formula, symmetry, theory, result
GdYMn2Cl2, "P3m1, trigonal", r2SCAN+rVV10, ΔHf -1.2 eV per atom
Y5MgGa4, P4/mmm, DFT (r2SCAN), number of electrons in occupied 4d states per Y atom 2.2; occupied Y 4d band centre relative to EF -1.96 eV; number of electrons in occupied 4s states per Ga atom 1.2; occupied Ga 4s band centre relative to EF -6.48 eV; number of electrons in occupied 4p states per Ga atom 2.2; occupied Ga 4p band centre relative to EF -2.10 eV
Y2Sn3Sb, "I41/amd, tetragonal", DFT (r2SCAN), minimum Sn–Sn interatomic distance 2.91 Å; closest Sn–Sb contact distance 3.08 Å; closest Y–Sn contact distance 3.18 Å
Cs2Hg2NiBr8, P-1, r2SCAN+U+rVV10, maximum sphere-projected spin moment 1.65 μ_B